Computed values

## ordered Al$_{0.8}$Ga$_{0.2}$P$_{0.8}$Sb$_{0.2}$ (Cm), (001) plane strained biaxially by -3%
PBE results
average volume per atom: 21.7 Å³/atom

## InAuAsCl (R3m)
PBEsol results
average volume per atom: 27.9 Å³/atom

## MoFe$_2$ (P6$_3$/mmc)
PBE results
remark: doubtful
average volume per atom: 12.2 Å³/atom

## Y2Sc3N5 (R-3m), -2% uniaxial strain along [0001]
PET-OMAD-S (machine-learned potential) results
average volume per atom: 12.2 Å³/atom